Calculated properties

Task: estimate the r²SCAN result for SnCaGe (P3m1, trigonal).
Answer: nearest neighbours (Sn–Ge) 2.72 Å and nearest neighbours (Ca–Ge) 2.99 Å